Compound, Case, Functional, Remark, Result
fluorinated m-HfO₂(001) with 7.6 bridging F/nm², "Si atom (bonded to 2 N and 2 C) of intact adsorbed SiMe2(NMe2)2, adsorption density 0.95 nm⁻²", r²SCAN+rVV10, "one of several forms of this termination; the surface is metastable, as it has a lower form", shortest Si-N bond distance 1.71 Å; longest Si–N bond length 1.85 Å; shortest Si-C bond distance 1.86 Å; longest Si–C bond length 1.88 Å; vertical position with respect to the top non-H surface atom prior to adsorption 2.8 Å
clean β-Si₃N₄(0001) surface, "surface Si atom (bonded to 3 N, and to F of the adsorbate; 0.3 Å below the adsorbate-free surface's top heavy atom; one of 3 alike) beside reacted MoF6 (split into F3Mo (on N) and 3 × F (on Si)), adsorption density 0.67 nm⁻²", r²SCAN+rVV10, "the surface is metastable, as it has a lower form; other products may be lower", shortest Si-N bond distance 1.61 Å; longest Si–N bond length 1.79 Å; substrate–adsorbate bond distance d(Si–F) 1.67 Å